Calculated properties

* ZnPt3CaSr (R3m), +0.75% uniaxial strain along [1-100]: r²SCAN+SOC DOS within ~0.2 eV of EF 0.278 states/eV per atom, elastic strain energy 0.561 meV/atom, σ (uniaxial, tension positive) 1.232 GPa